[PET-MAD-S 1.6+D3(BJ) (machine-learned potential)] 2H-SnS2 (space group P-3m1): atomic volume = 22.9 Å3/atom
[DFT (r2SCAN)] HfSi₂C₃ (space group Imm2): formation energy = -0.21 eV per atom
[DFT (PBEsol)] Sr-Au-Sn compound SrAu₄Sn (space group F4̄3m), K substitutional on Sr, site fraction 1/4 (remark: doubtful): substitutional energy = 1.86 eV
[r2SCAN+rVV10] PbAtI (space group Cm): atomic volume = 43.5 Å3/atom
[DFT (r2SCAN)] Ni-Au-Zn compound NiAu₂Zn₂ (space group C2/m), (001)-oriented surface, thickness t = 15.9 Å: γ_surf = 0.84 J/m2
[DFT (r2SCAN)] Ti4AlN3 (space group P63/mmc): cell length a = 2.980 angstrom, unit cell dimension c = 23.41 angstrom; vs experimental value: a = 2.99, c = 23.38 Å (hexagonal, 298 K)
[PBEsol+DMFT] ZrNb₂CrC₄ (zirconium niobium chromium carbide) (space group R3m), (112̄0)-oriented surface, thickness t = 4.7 Å: max. long-lived d moment (PM state) = 0.475 μ_B, maximum short-time (τ = 0) d-shell moment = 1.932 μ_B, quasiparticle mass enhancement factor m*/m_b = 1.186
[DFT (PBEsol)] Ca-Mg-Ni-In compound CaMgNi₂In₄ (space group Amm2), Cd substitutional on Ca, site fraction 1/4: mean density of states in a window of roughly ±0.4 eV centred on E_F = 0.434 states/eV per atom
[v2-sregTM] ZrCr6P4 (space group P-6m2): mean density of states in a window of roughly ±0.4 eV centred on E_F = 1.032 states/eV per atom
[PET-OMat-S (machine-learned potential)] awaruite (FeNi₃), Cd substitutional on Ni, site fraction 1/24: substitutional energy = 1.38 eV
[hybrid DFT (HSE06)] NiBi₂O₆ (nickel bismuth oxide) (space group P4₂/mnm) (remark: doubtful): net magnetic moment μ = 0.22 μB/atom
[DFT (LDA)] Zr-Co-Pt compound ZrCoPt₂, (100) thin film, ~8 Å thick ({110} of the parent tetragonal lattice): mean density of states in a window of roughly ±0.2 eV centred on E_F = 0.994 states/eV per atom, spin polarization around the Fermi energy = -38.24 %, maximum local spin moment = 1.623 μ_B
[r2SCAN+D3(BJ)-ATM] Ti-In-Al compound Ti₃InAl₂ (space group P4/mmm): atomic volume = 16.8 Å3/atom
[DFT (PBEsol)] La-Cu-Zn compound LaCu₂Zn₂ (space group I4/mmm), neutral Cu self-interstitial, 25-atom supercell: mean density of states in a window of roughly ±0.4 eV centred on E_F = 0.584 states/eV per atom
[r2SCAN+rVV10] Ba₂SrSn₂Sb₄ (barium strontium tin antimonide) (space group C2/m), (010)-oriented surface, thickness t = 8.0 Å: work function Φ = 3.42 eV
[DFT (LDA)] (101̄0) Pb₆STe₅ surface (space group P3̄m1), thickness t = 7.8 Å (remark: doubtful: it includes the strain energy of another functional's geometry): γ_surf = 0.56 J/m2
[DFT (r2SCAN)] Al₅InGa₆O₁₈ (aluminum indium gallium oxide) (space group P1): photon energy at which the absorption coefficient reaches 10 μm⁻¹ = 4.963 eV, reflectance at 589 nm = 7.086 %, n at 589 nm = 1.726, imaginary part of the refractive index at 589 nm = 0.000, n at 193 nm = 1.846, imaginary part of the refractive index at 193 nm = 0.383
[DFT (PBEsol)] Sr-Ru-Sn compound SrRuSn₃ (space group I4mm), Pb substitutional on Sn (6-fold site), site fraction 1/15: substitutional energy = 0.54 eV
[DFT (PBEsol)] Co-Pt-Ni compound Co₂Pt₆Ni (space group Fmmm), (010)-oriented surface, thickness t = 22.5 Å: mean density of states in a window of roughly ±0.2 eV centred on E_F = 0.995 states/eV per atom, spin polarization around the Fermi energy = -44.95 %, maximum local spin moment = 2.058 μ_B
[hybrid DFT (HSE06)] In5BN3P3 (space group P3m1): formation energy = 0.07 eV per atom
[DFT (r2SCAN)] Sr-Mg-In compound SrMgIn₃ (space group I4̄m2), Pb substitutional on In (5-fold site), site fraction 1/15: mean density of states in a window of roughly ±0.4 eV centred on E_F = 0.276 states/eV per atom
[MVS] Ta-Cr compound Ta₁₃Cr₃ (space group Amm2), neutral Cr monovacancy (14-fold site), 32-atom supercell: mean density of states in a window of roughly ±0.4 eV centred on E_F = 1.073 states/eV per atom
[HISS] LiFeAl₂O₆ (lithium iron aluminum oxide) (space group C2/m), (010)-oriented surface, thickness t = 16.8 Å (remark: not the ground state; doubtful: it includes the strain energy of another functional's geometry): γ_surf = 1.51 J/m2
[DFT (r2SCAN)] Ti₈C₃N₄ (space group C2/m), B substitutional on C (site 2 of 2), site fraction 1/6: cell length a = 8.545 angstrom, lattice constant b = 8.559 angstrom, unit cell dimension c = 6.041 angstrom, mean dopant–neighbour distance over the 6 closest atoms = 2.163 angstrom, ΔV_atom/V_atom = 0.739 %
[PET-MAD-S 1.6 (machine-learned potential)] Mg-Ti-Zn compound MgTiZn₂ (space group Fm3̄m): polycrystalline longitudinal sound velocity = 4.876 km/s, isotropic aggregate V_S = 2.623 km/s, elastic-constant Debye temperature T_D = 346.4 K
[WC] Al₃Ga₅P₅As₃ (space group Pm), neutral Ga-on-As antisite defect (site 1 of 3), 32-atom supercell (remark: doubtful): M_tot per cell = 0.425 μ_B, maximum local spin moment = 0.044 μ_B
[vdW-DF3-opt1] SnPb₄SSe₄ (space group C2/m) (remark: doubtful: the gap is so narrow that the bands may be crossed or inverted): computed E_g = 0.14 eV
[PET-MAD-S 1.6 (machine-learned potential)] W-Mo compound W₂Mo₅ (space group I4/mmm), neutral Mo monovacancy (next to 8 W), Mo-rich limit, 35-atom supercell: E_form = 3.44 eV
[PET-MAD-S 1.6 (machine-learned potential)] Ag4Sn (space group I4/m): atomic volume = 18.7 Å3/atom
[DFT (r2SCAN)] Al₂AgLi₃Sr₂Se₈ (space group P2) (remark: doubtful: it includes the strain energy of another functional's geometry): formation energy = -1.30 eV per atom
[MS2] Sn₂Pb₂SeSTe₂ (space group Pmm2): formation energy = -0.36 eV per atom
[HISS] Na₃GaI₄ (sodium gallium iodide) (space group I4/mmm): computed largest eigenvalue gap in the neighborhood of the Fermi level = 2.934 eV, computed gap between the highest occupied and lowest unoccupied levels = 2.934 eV